PaOCl (#166)
functional: r2SCAN+rVV10 shifted to the HSE06 gap
computed blueshift of the absorption onset from the bandgap: 0.06 eV
photon energy at which the direct absorption coefficient reaches 10 μm⁻¹: 1.30 eV
optical absorption coefficient for vertical transitions at a wavelength of 589 nm: 42 per μm
limiting efficiency of a 0.5-micrometre-thick solar cell based on the direct absorption spectrum: 31.2 %

Pr3RuO7 (Amm2)
functional: r2SCAN shifted to the HSE06 gap
remark: 4f levels left out
computed blueshift of the absorption onset from the bandgap: 0.18 eV
photon energy at which the direct absorption coefficient reaches 10 μm⁻¹: 3.07 eV
optical absorption coefficient for vertical transitions at a wavelength of 589 nm: 0.00 per μm
limiting efficiency of a 0.5-micrometre-thick solar cell based on the direct absorption spectrum: 8.6 %

YAgS2 (#74)
functional: r2SCAN shifted to the HSE06 gap
computed blueshift of the absorption onset from the bandgap: 1.47 eV
photon energy at which the direct absorption coefficient reaches 10 μm⁻¹: 3.51 eV
optical absorption coefficient for vertical transitions at a wavelength of 589 nm: 0.00 per μm
limiting efficiency of a 0.5-micrometre-thick solar cell based on the direct absorption spectrum: 1.2 %

CuInUSe3 (#63)
functional: r2SCAN+rVV10 shifted to the HSE06 gap
computed blueshift of the absorption onset from the bandgap: 0.47 eV
photon energy at which the direct absorption coefficient reaches 10 μm⁻¹: 1.95 eV
optical absorption coefficient for vertical transitions at a wavelength of 589 nm: 2.1 per μm
limiting efficiency of a 0.5-micrometre-thick solar cell based on the direct absorption spectrum: 19.3 %

YBiO2Se (#11)
functional: r2SCAN shifted to the HSE06 gap+SOC
computed blueshift of the absorption onset from the bandgap: 0.31 eV
photon energy at which the direct absorption coefficient reaches 10 μm⁻¹: 2.96 eV
optical absorption coefficient for vertical transitions at a wavelength of 589 nm: 0.00 per μm
limiting efficiency of a 0.5-micrometre-thick solar cell based on the direct absorption spectrum: 6.3 %

C8H16Au2N8Pt (#2)
functional: r2SCAN+rVV10 shifted to the HSE06 gap
computed blueshift of the absorption onset from the bandgap: 0.03 eV
photon energy at which the direct absorption coefficient reaches 10 μm⁻¹: 2.78 eV
optical absorption coefficient for vertical transitions at a wavelength of 589 nm: 0.00 per μm
limiting efficiency of a 0.5-micrometre-thick solar cell based on the direct absorption spectrum: 7.7 %

Cs2Rb2HgP2 (#166)
functional: r2SCAN+rVV10 shifted to the HSE06 gap
computed blueshift of the absorption onset from the bandgap: 0.80 eV
photon energy at which the direct absorption coefficient reaches 10 μm⁻¹: 2.61 eV
optical absorption coefficient for vertical transitions at a wavelength of 589 nm: 0.41 per μm
limiting efficiency of a 0.5-micrometre-thick solar cell based on the direct absorption spectrum: 12.4 %

BaCaCuO3 (#12)
functional: r2SCAN shifted to the HSE06 gap
computed blueshift of the absorption onset from the bandgap: 0.66 eV
photon energy at which the direct absorption coefficient reaches 10 μm⁻¹: 3.30 eV
optical absorption coefficient for vertical transitions at a wavelength of 589 nm: 0.00 per μm
limiting efficiency of a 0.5-micrometre-thick solar cell based on the direct absorption spectrum: 1.9 %

Cs2Pt3NpS6 (#69)
functional: r2SCAN+rVV10 shifted to the HSE06 gap
computed blueshift of the absorption onset from the bandgap: 0.10 eV
photon energy at which the direct absorption coefficient reaches 10 μm⁻¹: 2.21 eV
optical absorption coefficient for vertical transitions at a wavelength of 589 nm: 0.63 per μm
limiting efficiency of a 0.5-micrometre-thick solar cell based on the direct absorption spectrum: 19.7 %

Ag2CuCoO4 (#10)
functional: r2SCAN+U shifted to the HSE06 gap
computed blueshift of the absorption onset from the bandgap: 0.95 eV
photon energy at which the direct absorption coefficient reaches 10 μm⁻¹: 2.43 eV
optical absorption coefficient for vertical transitions at a wavelength of 589 nm: 0.49 per μm
limiting efficiency of a 0.5-micrometre-thick solar cell based on the direct absorption spectrum: 11.4 %

Rb3OsO4(OH)2 (#11)
functional: r2SCAN shifted to the HSE06 gap
computed blueshift of the absorption onset from the bandgap: 0.01 eV
photon energy at which the direct absorption coefficient reaches 10 μm⁻¹: 3.94 eV
optical absorption coefficient for vertical transitions at a wavelength of 589 nm: 0.00 per μm
limiting efficiency of a 0.5-micrometre-thick solar cell based on the direct absorption spectrum: 8.4 %

CeNi(PO4)2 (P-3m1)
functional: r2SCAN+U shifted to the HSE06 gap
computed blueshift of the absorption onset from the bandgap: 0.09 eV
photon energy at which the direct absorption coefficient reaches 10 μm⁻¹: 2.46 eV
optical absorption coefficient for vertical transitions at a wavelength of 589 nm: 0.00 per μm
limiting efficiency of a 0.5-micrometre-thick solar cell based on the direct absorption spectrum: 14.9 %

Sr5P8 (C2/m)
functional: r2SCAN+rVV10 shifted to the HSE06 gap
computed blueshift of the absorption onset from the bandgap: 0.29 eV
photon energy at which the direct absorption coefficient reaches 10 μm⁻¹: 2.42 eV
optical absorption coefficient for vertical transitions at a wavelength of 589 nm: 0.65 per μm
limiting efficiency of a 0.5-micrometre-thick solar cell based on the direct absorption spectrum: 17.8 %

C28H22N4 (#2)
functional: r2SCAN+rVV10 shifted to the HSE06 gap
computed blueshift of the absorption onset from the bandgap: 0.03 eV
photon energy at which the direct absorption coefficient reaches 10 μm⁻¹: 2.76 eV
optical absorption coefficient for vertical transitions at a wavelength of 589 nm: 0.00 per μm
limiting efficiency of a 0.5-micrometre-thick solar cell based on the direct absorption spectrum: 8.7 %

IrI2Cl (#12)
functional: r2SCAN+rVV10 shifted to the HSE06 gap
computed blueshift of the absorption onset from the bandgap: 0.44 eV
photon energy at which the direct absorption coefficient reaches 10 μm⁻¹: 2.97 eV
optical absorption coefficient for vertical transitions at a wavelength of 589 nm: 0.00 per μm
limiting efficiency of a 0.5-micrometre-thick solar cell based on the direct absorption spectrum: 8.5 %

K3La3US8 (#166)
functional: r2SCAN+rVV10 shifted to the HSE06 gap
computed blueshift of the absorption onset from the bandgap: 0.09 eV
photon energy at which the direct absorption coefficient reaches 10 μm⁻¹: 4.67 eV
optical absorption coefficient for vertical transitions at a wavelength of 589 nm: 0.00 per μm
limiting efficiency of a 0.5-micrometre-thick solar cell based on the direct absorption spectrum: 8.6 %